Computed values

[r2SCAN+rVV10 on rev-vdW-DF2 geometries] bare Ru(0001), ordered monolayer of the thiol C2H6S (R-SH → RS* + ½ H2, R = ethyl), 3.97 molecules per nm², 1 per cell (remark: this kind of calculation missed its lab check; such changes were mostly too negative): work function change upon coating = -2.28 eV
[optB88-vdW on rev-vdW-DF2 geometries] bare monoclinic WO3(001) substrate, ordered monolayer of the amine C10H6F17N (R-NH2 → RNH2*, R = 1H,1H,2H,2H-perfluorodecyl), 1.84 molecules/nm², 1 per cell (remark: this kind of calculation missed its lab check; such changes were mostly too negative): work function change upon coating (vacuum level shift, no band bending) = -0.51 eV
[r2SCAN+rVV10 on rev-vdW-DF2 geometries] unmodified copper (111), ordered monolayer of the alkyne C14H26 (R-C≡CH → RCC* + ½ H2, R = dodecyl), 3.64 molecules/nm², 1 per cell (remark: this kind of calculation missed its lab check; such changes were mostly too negative): work function change upon coating = -1.81 eV
[optB88-vdW on rev-vdW-DF2 geometries] bare monoclinic HfO2(-111), ordered monolayer of the phosphonic acid C4H11O3P (R-PO(OH)2 → RPO3H* + H*, R = butyl, H* on a surface anion), 2.29 molecules per nm², 1 per cell (remark: this kind of calculation missed its lab check; such changes were mostly too negative; protons moved, so the layer isn't quite the equation's product): work function change upon coating (vacuum level shift, no band bending) = -1.36 eV
[rev-vdW-DF2] bare α-Al2O3(0001) slab, ordered monolayer of the sulfonic acid C12H26O3S (R-SO3H → RSO3* + H*, R = dodecyl, H* on a surface anion), 2.56 molecules/nm², 1 per cell (remark: this kind of calculation missed its lab check; such changes were mostly too negative): work function change upon coating (vacuum level shift, no band bending) = -0.28 eV
[r2SCAN+rVV10 on rev-vdW-DF2 geometries] unmodified gold (111), ordered monolayer of the carboxylic acid C5H10O2 (R-COOH → RCOO* + ½ H2, R = butyl), 5.49 molecules/nm², 2 per cell (remark: this kind of calculation missed its lab check; such changes were mostly too negative; without the herringbone reconstruction): work function change upon coating = -0.87 eV
[r2SCAN+rVV10 on rev-vdW-DF2 geometries] bare Mo(110), ordered monolayer of the carboxylic acid C19H38O2 (R-COOH → RCOO* + ½ H2, R = octadecyl), 3.58 molecules per nm², 1 per cell (remark: this kind of calculation missed its lab check; such changes were mostly too negative; a carboxylate has bent over, and binds through its carbon too): work function change upon coating = -0.95 eV
[optB88-vdW on rev-vdW-DF2 geometries] bare (111) surface of Cu2O, ordered monolayer of the thiol C12H10S (R-SH → RS* + H*, R = biphenyl-4-yl, H* on a surface anion), 3.23 molecules/nm², 1 per cell (remark: this kind of calculation missed its lab check; such changes were mostly too negative; a non-stoichiometric surface may be more stable; includes a rearrangement of the surface): work function change upon coating (vacuum level shift, no band bending) = -1.24 eV
[BEEF-vdW on rev-vdW-DF2 geometries] anatase-type TiO2 with a clean exposed (101) plane, ordered monolayer of the sulfonic acid C8H18O3S (R-SO3H → RSO3* + H*, R = octyl, H* on a surface anion), 3.45 molecules/nm², 2 per cell (remark: this kind of calculation missed its lab check; such changes were mostly too negative): work function change upon coating (vacuum level shift, no band bending) = -0.75 eV
[BEEF-vdW on rev-vdW-DF2 geometries] unmodified silver (111), ordered monolayer of the thiol C11H24S (R-SH → RS* + ½ H2, R = undecyl), 4.63 molecules/nm², 1 per cell (remark: this kind of calculation missed its lab check; without the metal adatoms that real thiolates bind; such changes were mostly too negative): work function change upon coating = -0.40 eV
[rev-vdW-DF2] unmodified tungsten (110), ordered monolayer of the phosphonic acid C8H19O3P (R-PO(OH)2 → RPO3H* + ½ H2, R = octyl), 4.04 molecules/nm², 2 per cell (remark: this kind of calculation missed its lab check; such changes were mostly too negative): work function change upon coating = -2.92 eV
[BEEF-vdW on rev-vdW-DF2 geometries] unmodified cobalt (0001), ordered monolayer of the carboxylic acid C7H6O2 (R-COOH → RCOO* + ½ H2, R = phenyl), 3.17 molecules/nm², 1 per cell (remark: this kind of calculation missed its lab check; such changes were mostly too negative): work function change upon coating = -1.33 eV
[BEEF-vdW on rev-vdW-DF2 geometries] H/Ge(100)-(2×1) (1 H on each dimer atom), ordered monolayer of the alkene C13H26 (Ge-H* + R-CH=CH2 → Ge-CH2CH2R*, R = undecyl), 3.13 molecules/nm², 1 per cell (remark: this kind of calculation missed its lab check; such changes were mostly too negative): work function change upon coating (vacuum level shift, no band bending) = -0.61 eV
[BEEF-vdW on rev-vdW-DF2 geometries] bare monoclinic ZrO2(-111) substrate, ordered monolayer of the carboxylic acid C13H26O2 (R-COOH → RCOO* + H*, R = dodecyl, H* on a surface anion), 2.25 molecules/nm², 1 per cell (remark: this kind of calculation missed its lab check; such changes were mostly too negative): work function change upon coating (vacuum level shift, no band bending) = -0.63 eV
[r2SCAN+rVV10 on rev-vdW-DF2 geometries] bare (100) surface of TiN, ordered monolayer of the thiol C11H24S (R-SH → RS* + ½ H2, R = undecyl), 3.2 molecules/nm², 2 per cell (remark: this kind of calculation missed its lab check; such changes were mostly too negative): work function change upon coating = 0.91 eV
[optB88-vdW on rev-vdW-DF2 geometries] hydrogen-terminated silicon (111) surface with a single hydrogen atom on every outermost silicon atom, ordered monolayer of the alkene C8H8 (Si-H* + R-CH=CH2 → Si-CH2CH2R*, R = phenyl), 3.91 molecules/nm², 2 per cell (remark: this kind of calculation missed its lab check; such changes were mostly too negative): work function change upon coating (vacuum level shift, no band bending) = -0.51 eV
[r2SCAN+rVV10 on rev-vdW-DF2 geometries] hydroxylated (0001) surface of α-quartz SiO2 (geminal silanols, 9.7 OH/nm²), ordered monolayer of the aminosilane C10H17NSi (O-H* + R-SiMe2(NMe2) → O-SiMe2R* + HNMe2, R = phenyl), 1.95 molecules/nm², 2 per cell (remark: this kind of calculation missed its lab check; such changes were mostly too negative): work function change upon coating (vacuum level shift, no band bending) = -0.92 eV
[BEEF-vdW on rev-vdW-DF2 geometries] unmodified tantalum (110), ordered monolayer of the phosphonic acid C18H39O3P (R-PO(OH)2 → RPO3H* + ½ H2, R = octadecyl), 5.21 molecules/nm², 2 per cell (remark: this kind of calculation missed its lab check; such changes were mostly too negative): work function change upon coating = -2.79 eV